[MACE-MPA-0 (machine-learned potential)] InZnLaMg [F-43m, #216]: longitudinal wave velocity of the polycrystalline aggregate = 3.503 km s⁻¹, transverse wave speed c_T in a polycrystalline solid = 1.836 km s⁻¹, Debye temperature (elastic) = 210.9 K
[OFR2] Ir3Nb [Pm-3m, #221], lead incorporated on the iridium sublattice, 1/24 substitution (remark: doubtful: it includes the strain energy of another functional's geometry): energy of substitution = 2.9 eV
[DFT-r2SCAN] AlPdMg4 [I422, #97]: density of electronic states g(E) within roughly 0.2 eV on either side of the Fermi level = 0.301 states/eV per atom
[DFT-HSE06] CuMg3CaSe5 [Imm2, #44] (remark: doubtful: it includes the strain energy of another functional's geometry): mixing energy relative to Mg4CuSe5 and Ca4CuSe5 in the Immm structure = 20.43 meV per atom